Computed values

We ran DFT (PBEsol) on CsYO2 [P6_3/mmc] (at 4.5 GPa) and found that its calculated band gap is 2.8 eV.
When PbCdS2 [Cm] is calculated with r2SCAN+rVV10, the volume is 24 Å³ per atom.